Simulation summary

A pair made of a gallium dopant on an indium site and a zinc dopant on an indium site in bixbyite diindium trioxide [Ia$\bar{3}$, cubic] (charge 0, spin 1/2, on the In site with 6 O at a mean 2.18 Å and the In site with 6 O at a mean 2.19 Å, about C1 symmetry, nucleus: In with 6 O at 2.13 to 2.31 Å, 2.31 Å from the atom with the most spin) was studied in r2SCAN on HSE06 geometries (remark: a lower, rearranged state exists; the isotropic part lacks core polarization), where its isotropic part of the ¹¹⁵In hyperfine interaction equals -48.6 MHz and its ¹¹⁵In dipolar hyperfine coupling T (A∥ = A$_{iso}$ + 2T) equals -2.36 MHz.